diamond cubic Si, Cu interstitial complexed with Zn on a lattice site, charge +1, spin 1, about C3v symmetry, nucleus: Si with 4 Si at 2.35 to 2.37 Å, 2.35 Å from the atom with the most spin, mean of 6 alike
functional: r2SCAN on HSE06 geometries
remark: the ground state is unsure; probably depends on the cell's size
net unpaired spin inside the atomic Voronoi polyhedron: 0.027 electrons

4H-SiC [P63mc], Ge on Si's site next to a vacancy of C, 4H polytype, charge +1, spin 1/2, on the hexagonal site of Si and the quasi-cubic site of C, about Cs symmetry, nucleus: Si with 3 C at 1.84 to 1.89 Å, 3.27 Å from the atom with the most spin
functional: HSE
net unpaired spin inside the atomic Voronoi polyhedron: 0.126 electrons
s contribution to the site's PAW-sphere spin magnetisation: 0.010 electrons
net p-electron spin within the atom's projector augmented-wave sphere: 0.037 electrons
d-projected spin magnetization within the atom's PAW sphere: 0.007 electrons